Calculated properties

| formula | symmetry | functional | absorption threshold for vertical transitions at α = 1 μm⁻¹ [eV] | computed energy difference ΔE (absorption onset minus band gap) [eV] | absorption threshold for vertical transitions at α = 10 μm⁻¹ [eV] | coefficient of direct absorption for 589 nm light [per μm] | ideal solar cell efficiency for a 0.5 μm thick absorber with direct absorption only [%] |
|---|---|---|---|---|---|---|---|
| MnInF₅ | C2/c | r2SCAN+U shifted to the HSE06 gap | 4.52 | 0.78 | 7.43 | 0.00 | 0.0 |
| C₁₂H₁₂Br₂CuN₂O₃ | P1̄ | r2SCAN+rVV10 shifted to the HSE06 gap | 3.84 | 0.05 | 4.98 | 0.00 | 0.1 |
| Gd₅O₄(TeO₃)₂Cl₃ | C2/m | r2SCAN shifted to the HSE06 gap | 5.00 | 0.17 | 5.49 | 0.00 | 0.0 |
| K3Gd(BH4)6 | P21/c | r2SCAN shifted to the HSE06 gap | 6.34 | 0.08 | 7.34 | 0.00 | 0.0 |
| TlHg₂InF₈ | P1̄ | r2SCAN shifted to the HSE06 gap | 3.45 | 0.64 | 3.58 | 0.00 | 1.2 |
| BaO | P6₃/mmc | r2SCAN shifted to the HSE06 gap | 3.74 | 0.06 | 4.64 | 0.00 | 0.4 |
| AlCl₂F | Immm | r2SCAN+rVV10 shifted to the HSE06 gap | 7.43 | 0.54 | 8.00 | 0.00 | 0.0 |
| KBS₂ | R3̄c | r2SCAN shifted to the HSE06 gap | 4.01 | 0.25 | 4.30 | 0.00 | 0.1 |